Computed values

Q: What does HSE give for Y-doped wurtzite Al0.75Sc0.25N with Y on 2.08% of cation sites (fully relaxed Al35Sc12YN48 supercell, one special quasi-random structure) (remark: this method missed its lab check)?
A: The calculated E_g (counting any defect levels) is 4.8 eV.